Computed values

We ran PBEsol on TiPd2O6 (P-31m) (on the lattice of ZrPd2O6) (remark: doubtful: two programs disagree under PBEsol) and found that its lowest optical phonon at the zone centre (negative if imaginary) is -120.5 cm⁻¹.

We ran HSE06 on tetragonal Pt4W (I4/m, No. 87) and found that its volume is 15.1 Å³ per atom.

When rhombohedral YLi2O6I (R-3, No. 148) is calculated with PBEsol, the static dielectric constant is 14.1.

We ran vdW-DF3-opt1 on tetragonal AuLa2Sb (P4/mmm, No. 123) and found that its formation energy is -0.94 eV per atom.

We ran r2SCAN on MnFe2In3 (Cmmm) and found that its formation energy is 0.14 eV per atom.

When cubic GaAuNi2 (Fm-3m, No. 225) is calculated with LDA (remark: doubtful: the cell is unstable against strain in DFT), the elastic constant C11 is 195.2 GPa, the elastic constant C12 is 214.7 GPa and the elastic constant C44 is 36.85 GPa.

When tetragonal WV3 (P4/mmm, No. 123) is calculated with PBEsol+DMFT, the calculated band gap is 0.00 eV.

When trigonal Cu2Ag2LaMg (P-3m1, No. 164) (constrained to the MgLaAg2Zn2 lattice) is calculated with HSE06, the density of states within about 0.2 eV of the Fermi level is 0.331 states/eV per atom.